Simulation summary

Q: What does r2SCAN, from the elastic constants give for Pb8Ge7VF48 (space group P-1)?
A: The longitudinal sound speed of a polycrystal is 2.55 km/s, the shear sound speed of a polycrystal is 1.54 km/s and the Debye temperature from the elastic constants is 187 K.